Calculated properties

SnSb2Te3 (P3m1)
functional: Meep, on r2SCAN+rVV10
wire grid polarizer contrast ratio at 193 nm: 13.7 dB
WGP transmittance at 193 nm: 25 %

Bi$_2$CdSr (I4/mmm, No. 139)
functional: Meep, on r2SCAN+rVV10
wire grid polarizer contrast ratio at 193 nm: 8.0 dB
WGP transmittance at 193 nm: 25 %

V$_4$Mg$_2$O$_9$ (P$\bar{1}$, No. 2)
functional: Meep, on r2SCAN+U with the gap of HSE06
wire grid polarizer contrast ratio at 193 nm: 34.0 dB
WGP transmittance at 193 nm: 25 %

Hg$_6$Th (P4/mmm, No. 123)
functional: Meep, on r2SCAN
wire grid polarizer contrast ratio at 193 nm: 7.1 dB
WGP transmittance at 193 nm: 21 %

rock-salt SnSe (Fm$\bar{3}$m, No. 225)
functional: Meep, on r2SCAN+rVV10
wire grid polarizer contrast ratio at 193 nm: 7.4 dB
WGP transmittance at 193 nm: 21 %

Sn$_3$Zr$_5$B (P6$_3$/mcm, No. 193)
functional: Meep, on r2SCAN
wire grid polarizer contrast ratio at 193 nm: 22.0 dB
WGP transmittance at 193 nm: 34 %

BiCdPt (F$\bar{4}$3m, No. 216)
functional: Meep, on r2SCAN+rVV10
wire grid polarizer contrast ratio at 193 nm: 13.2 dB
WGP transmittance at 193 nm: 28 %

FeTi2O5 (Cmcm)
functional: Meep, on r2SCAN+U with the gap of HSE06
wire grid polarizer contrast ratio at 193 nm: 45.7 dB
WGP transmittance at 193 nm: 28 %

Cs2VCl6 (Fm-3m), gap: own, wavelength: 193, period: 100, width: 30, height: 150
functional: Meep, on r2SCAN
wire grid polarizer contrast ratio at 193 nm: 7.4 dB
WGP transmittance at 193 nm: 33 %

In$_5$RhLa (P4/mmm, No. 123)
functional: Meep, on r2SCAN
wire grid polarizer contrast ratio at 193 nm: 14.7 dB
WGP transmittance at 193 nm: 30 %

RuTm$_6$O$_{12}$ (R$\bar{3}$, No. 148)
functional: Meep, on r2SCAN
wire grid polarizer contrast ratio at 193 nm: 14.0 dB
WGP transmittance at 193 nm: 46 %

Zn$_2$MnBa$_2$As$_2$O$_2$ (I4/mmm, No. 139)
functional: Meep, on r2SCAN
wire grid polarizer contrast ratio at 193 nm: 16.1 dB
WGP transmittance at 193 nm: 28 %